N on O's site in amorphous InGaZnO4, at an O site originally bonded to Zn at 1.97 Å, In at 2.06 Å, In at 2.20 Å, In at 2.21 Å; DFT-r2SCAN (remark: a learned potential made the glass; not checked against measurements, and a related check on crystals missed; a single hole may be bound too weakly; one site in one model); transition level below conduction band (0/-1) 0.75 eV; transition level above valence band (0/-1) 0.50 eV